DFT results

When C2H8Br3CuNO (#2) is calculated with r²SCAN+rVV10, the stiffness coefficient c45 is -1.3 GPa, the stiffness coefficient c46 is -1.4 GPa and the stiffness coefficient c56 is -3.6 GPa.
When As3Ba2Cd2 (#12) is calculated with r²SCAN+rVV10, the stiffness coefficient c46 is -2.6 GPa.
When Zr3Cu5 (P4/mmm) is calculated with r2SCAN meta-GGA, the stiffness coefficient c11 is 159 GPa, the stiffness coefficient c12 is 121 GPa, the stiffness coefficient c13 is 115 GPa, the stiffness coefficient c33 is 186 GPa, the stiffness coefficient c44 is 53.1 GPa and the stiffness coefficient c66 is 83.6 GPa.
We ran r2SCAN meta-GGA on B2BaO6Zn2 (#19) and found that its stiffness coefficient c11 is 161 GPa, its stiffness coefficient c12 is 53.5 GPa, its stiffness coefficient c13 is 58.1 GPa, its stiffness coefficient c22 is 77.9 GPa, its stiffness coefficient c23 is 74.6 GPa and its stiffness coefficient c33 is 119 GPa.